Calculated properties

DFT (PBEsol) gives Re3Ge7 (Cmcm) (r2SCAN structure, axes a < b < c) an a-axis ρ₀λ figure of merit in the constant-mean-free-path approximation of 39.6 ×10⁻¹⁶ Ω m², a (ρ₀λ)_b, constant mean free path of 93.3 ×10⁻¹⁶ Ω m², a ρλ along the c axis at constant λ of 107 ×10⁻¹⁶ Ω m² and a ρ·λ (constant-MFP model, with ρ taken as 3/Tr σ) of 66.2 ×10⁻¹⁶ Ω m².
r2SCAN meta-GGA gives NbIr (Pmma) (remark: not checked against measurements; the phonons aren't converged; the lattice has imaginary phonons at 295 K in one or more functionals) an a-axis ρ₀λ figure of merit in the constant-mean-free-path approximation of 10.8 ×10⁻¹⁶ Ω m², a (ρ₀λ)_b, constant mean free path of 6.63 ×10⁻¹⁶ Ω m², a ρλ along the c axis at constant λ of 8.53 ×10⁻¹⁶ Ω m² and a ρλ averaged over directions at constant λ of 8.33 ×10⁻¹⁶ Ω m².
r2SCAN + SOC predicts that NaPd3O4 (Pm-3n) (r2SCAN structure) has a ρ₀ × λ, isotropic constant electron mean free path of 21.7 ×10⁻¹⁶ Ω m².
DFT (PBEsol) gives CaAl2Si2 (P-3m1) (r2SCAN structure) an a-axis ρ₀λ figure of merit in the constant-mean-free-path approximation of 45.6 ×10⁻¹⁶ Ω m², a ρλ along the c axis at constant λ of 81.9 ×10⁻¹⁶ Ω m² and a ρ·λ (constant-MFP model, with ρ taken as 3/Tr σ) of 53.5 ×10⁻¹⁶ Ω m².
LAK predicts that Nb4CoP (P4/mcc) (r2SCAN structure) has an a-axis ρ₀λ figure of merit in the constant-mean-free-path approximation of 25.3 ×10⁻¹⁶ Ω m², a ρλ along the c axis at constant λ of 22.0 ×10⁻¹⁶ Ω m² and a ρ·λ (constant-MFP model, with ρ taken as 3/Tr σ) of 24.1 ×10⁻¹⁶ Ω m².
r2SCAN meta-GGA gives B1 hafnium(III) nitride (remark: not checked against measurements) a ρ₀ × λ, isotropic constant electron mean free path of 6.58 ×10⁻¹⁶ Ω m².
r2SCAN meta-GGA gives Lu4NiGa12 (Im-3m) (r2SCAN structure) a ρ₀ × λ, isotropic constant electron mean free path of 31.6 ×10⁻¹⁶ Ω m².
DFT (PBEsol) gives Ni2SbTe2 (P63/mmc) (r2SCAN structure) (remark: without dispersion, so weakly bound layers or chains may lie too far apart) an a-axis ρ₀λ figure of merit in the constant-mean-free-path approximation of 14.4 ×10⁻¹⁶ Ω m², a ρλ along the c axis at constant λ of 43.7 ×10⁻¹⁶ Ω m² and a ρ·λ (constant-MFP model, with ρ taken as 3/Tr σ) of 18.5 ×10⁻¹⁶ Ω m².
DFT (PBEsol) gives CoSn-type NiIn (remark: not checked against measurements) an a-axis ρ₀λ figure of merit in the constant-mean-free-path approximation of 30.3 ×10⁻¹⁶ Ω m², a ρλ along the c axis at constant λ of 6.04 ×10⁻¹⁶ Ω m² and a ρλ averaged over directions at constant λ of 12.9 ×10⁻¹⁶ Ω m².
LAK gives hcp calcium metal (remark: not checked against measurements) an a-axis ρ₀λ figure of merit in the constant-mean-free-path approximation of 16.7 ×10⁻¹⁶ Ω m², a ρλ along the c axis at constant λ of 14.1 ×10⁻¹⁶ Ω m² and a ρλ averaged over directions at constant λ of 15.7 ×10⁻¹⁶ Ω m².
HSE06 hybrid DFT gives zirconium monophosphide (Fm-3m) (remark: not checked against measurements) a ρ₀ × λ, isotropic constant electron mean free path of 9.54 ×10⁻¹⁶ Ω m².
HSE06 hybrid DFT gives Mg5In2 (Ibam) (r2SCAN structure, axes c < a < b) an a-axis ρ₀λ figure of merit in the constant-mean-free-path approximation of 16.2 ×10⁻¹⁶ Ω m², a (ρ₀λ)_b, constant mean free path of 14.1 ×10⁻¹⁶ Ω m², a ρλ along the c axis at constant λ of 17.9 ×10⁻¹⁶ Ω m² and a ρ·λ (constant-MFP model, with ρ taken as 3/Tr σ) of 15.9 ×10⁻¹⁶ Ω m².
LAK gives Sc5Si3 (P63/mcm) (r2SCAN structure) an a-axis ρ₀λ figure of merit in the constant-mean-free-path approximation of 33.6 ×10⁻¹⁶ Ω m², a ρλ along the c axis at constant λ of 29.9 ×10⁻¹⁶ Ω m² and a ρ·λ (constant-MFP model, with ρ taken as 3/Tr σ) of 32.2 ×10⁻¹⁶ Ω m².
LAK predicts that SrRu2P2 (I4/mmm) (r2SCAN structure) has an a-axis ρ₀λ figure of merit in the constant-mean-free-path approximation of 18.2 ×10⁻¹⁶ Ω m², a ρλ along the c axis at constant λ of 25.7 ×10⁻¹⁶ Ω m² and a ρ·λ (constant-MFP model, with ρ taken as 3/Tr σ) of 20.2 ×10⁻¹⁶ Ω m².
r2SCAN meta-GGA predicts that AlB2-type YB2 (P6/mmm) (r2SCAN structure) has an a-axis ρ₀λ figure of merit in the constant-mean-free-path approximation of 11.1 ×10⁻¹⁶ Ω m², a ρλ along the c axis at constant λ of 15.1 ×10⁻¹⁶ Ω m² and a ρ·λ (constant-MFP model, with ρ taken as 3/Tr σ) of 12.2 ×10⁻¹⁶ Ω m².
HSE06 hybrid DFT predicts that Sc5Ge3 (P63/mcm) (r2SCAN structure) has an a-axis ρ₀λ figure of merit in the constant-mean-free-path approximation of 40.2 ×10⁻¹⁶ Ω m², a ρλ along the c axis at constant λ of 28.7 ×10⁻¹⁶ Ω m² and a ρ·λ (constant-MFP model, with ρ taken as 3/Tr σ) of 35.4 ×10⁻¹⁶ Ω m².